Crystal & Space group & Case & Theory & Mean distance from Mg to its 4 nearest neighbours [Å] & Mean distance from Ca to its 4 nearest neighbours [Å] \\
\hline
CaMgPN$_{3}$ & Cm, #8 & superlattice with a 2 + 2 repeat & r2SCAN meta-GGA & 2.231 & 2.328 \\